Simulation summary

DFT (PBEsol) gives Ag4CdHgBr8 (Amm2) a volume of 30.7 Å³ per atom.

DFT (r2SCAN) gives Bi_Sb (next to 3 Ga and 1 In) in InGa3PSb3 (Amm2) (site fraction 1/12) a lattice constant a of 4.311 Å, a lattice constant b of 8.580 Å, a lattice constant c of 12.18 Å, a mean distance from the doped site to its 4 nearest neighbours of 2.734 Å and a change in volume per atom of 0.614 %.

DFT-LDA predicts that Mg4HgSeTe4 (Imm2) (remark: doubtful: it includes the strain energy of another functional's geometry) has a formation energy of -0.73 eV per atom.

DFT (PBEsol) gives a neutral O vacancy in PuO (R-3m) (28-atom cell) (remark: doubtful) a density of states within about 0.4 eV of the Fermi level of 1.844 states/eV per atom.

hybrid DFT (HSE06) predicts that Rh_Ni (site 1 of 2) in Mg2Ni3O8 (C2/m) (site fraction 1/6) has a lattice constant a of 10.01 Å, a lattice constant b of 5.567 Å, a lattice constant c of 4.830 Å, a mean distance from the doped site to its 6 nearest neighbours of 1.960 Å and a change in volume per atom of 2.349 %.

DFT (r2SCAN) predicts that a (100) film of SrCu2As2 (~11 Å thick, indexed on the ordered crystal's axes, outermost Cu replaced by Ni) has a work function of 3.99 eV.

MACE-MPA-0+D3(BJ) (machine-learned potential) gives the (100) surface of Ga5P2As2Sb (C2) (4.5 Å film) a surface energy of 1.12 J/m².

r2SCAN+D3(BJ)-ATM predicts that Lu_Sc (14-fold site) in Sc3Rh4Zn (R-3m) (site fraction 1/12) has a substitution energy of 0.31 eV.

DFT (r2SCAN) gives VSn2 (I4/mcm) a lattice constant a of 6.765 Å, a lattice constant c of 5.267 Å, a density of 7.946 g/cm³, a mean distance to the nearest neighbour of 2.780 Å and a shortest distance between two atoms of 2.634 Å.

MS1 gives the La2AuP2O (110) surface (C2/m) (4.0 Å thick) an ionization energy of 4.18 eV.

PET-OMat-S (machine-learned potential) predicts that the TiCo2Sn (110) surface (P4/mmm) (6.5 Å thick) has a surface energy of 1.07 J/m².

hybrid DFT (HSE06) predicts that the Ir2NiO6 (001) surface (P4_2/mnm) (4.6 Å thick) has a largest spin moment on one atom of 1.571 μB.

HSE03 gives the ScZr2Fe (110) surface (Pnma) (7.7 Å thick) (remark: doubtful: it includes the strain energy of another functional's geometry) a surface energy of 1.74 J/m².

DFT (PBEsol) predicts that Zr4PtZn (C2/m) has a shortest distance between two atoms of 2.854 Å.

HSE03 gives the ZrPd2Sb (10-10) surface (P6_3/mmc) (11.5 Å thick) a calculated band gap of 0.00 eV.

mBEEF predicts that Pt substituting for Cu in chalcopyrite CuBSe2 (I-42d) (1 in 10) has a calculated widest gap near the Fermi level of 1.176 eV and a calculated gap between filled and empty levels of 0.000 eV.

MS0 predicts that Sc3RhNi2Ge3 (Amm2) (remark: doubtful: it includes the strain energy of another functional's geometry) has a formation energy of -0.90 eV per atom.

TM predicts that KSbSSe (Cm) (remark: doubtful: it includes the strain energy of another functional's geometry) has a formation energy of -0.74 eV per atom.

AM05 predicts that Zn4Sn2SiGeN8 (Pm) (remark: doubtful: it includes the strain energy of another functional's geometry) has a formation energy of -0.36 eV per atom.

MACE-MPA-0 (machine-learned potential) gives HfTi2Ru4Al (Pmmm) a volume of 15.0 Å³ per atom.

DFT (r2SCAN) gives neutral V_Sb (site 1 of 3) in Ca2MgPd3Sb4 (P-4m2) (periodic cell with 30 atoms) a density of states within about 0.4 eV of the Fermi level of 0.360 states/eV per atom.

rev-vdW-DF2 gives Cu3AgN4C4O4 (P-1) a median energy of the optical transitions of 4.614 eV and a hole mass (harmonic mean over directions) of 1.484 m_e.

DFT (r2SCAN) gives W_Ti in TiCoNiGa (F-43m) (site fraction 1/8) a density of states within about 0.4 eV of the Fermi level of 0.405 states/eV per atom, a spin polarisation near the Fermi level of -14.67 % and a largest spin moment on one atom of 1.476 μB.

DFT (r2SCAN) gives Ti8Pb3SiN4 (R-3m) a density of states within about 0.4 eV of the Fermi level of 0.643 states/eV per atom and an energy of mixing from Ti2PbN and Ti2SiN in the R-3m structure of 34.37 meV/atom.